First-principles data

## anatase TiO2 with 6 Hf for Ti in 8 formula units, one quasi-random cell, stress-free, space group C2/m, the ideal anatase cell's axes a ≤ b, single domain at 0 K and fixed strain
r2SCAN+rVV10 with PBEsol's Born charges and ε∞ results
remark: this method missed its lab check
permittivity between fields of ±1 MV/cm (along a): 21.3
polarization induced by 1 MV/cm (along a): 1.80 μC/cm²
energy density stored at 1 MV/cm (along a): 0.90 J/cm³

## TiO2/SnO2 superlattice (rutile phase, (001) stacking), 1 and 3 cation planes in turn, stress-free, space group Cmmm, the ideal rutile cell's axes a ≤ b, single domain at 0 K and fixed strain
r2SCAN+rVV10 with PBEsol's Born charges and ε∞ results
remark: this method missed its lab check; undoped rutile TiO2 comes out much too soft
permittivity between fields of ±1 MV/cm (normal to the layers): 18.7
polarization induced by 1 MV/cm (normal to the layers): 1.57 μC/cm²
energy density stored at 1 MV/cm (normal to the layers): 0.79 J/cm³

## perovskite SrZrO3 with 4 Ca for Sr in 8 formula units, one quasi-random cell, stress-free, space group Pm, pseudocubic axes a ≤ b ≤ c, single domain at 0 K and fixed strain
PBEsol results
remark: not checked against measurements; the perovskite cell's tilts and polarity may come from its cation order; the cell is polar, so this may be a frozen ferroelectric's response
permittivity between fields of ±1 MV/cm (along a): 49.0
polarization induced by 1 MV/cm (along a): 4.25 μC/cm²
energy density stored at 1 MV/cm (along a): 2.11 J/cm³

## CaTiO3 perovskite, (111) film at 0% biaxial strain, space group Pnma, pseudocubic axes a ≤ b ≤ c, single domain at 0 K and fixed strain
LDA results
remark: the same calculation in r2SCAN+rVV10 missed its lab check; functionals disagree on whether it's polar; r2SCAN+rVV10 overestimates undoped CaTiO3's permittivity
permittivity between fields of ±1 MV/cm (normal to the film): 159
polarization induced by 1 MV/cm (normal to the film): 14.00 μC/cm²
energy density stored at 1 MV/cm (normal to the film): 6.24 J/cm³